First-principles data

| crystal | system | method | remark | thermodynamic charge-state transition energy (+1/0) from the top of the germanium valence band [eV] |
|---|---|---|---|---|
| interstitial hydrogen near the interface between SiO2 and Ge(001) | depth of 1.0 Å in amorphous SiO2 from interface 2, 1 O neighbor(s) in charge state +1, 1 Ge neighbor(s) in charge state -1 | HISS | one site in one model; one charge is only metastable; the H stays a proton, with its electrons on the stack's own atoms; the same calculation in HSE06 missed its lab check | 1.02 |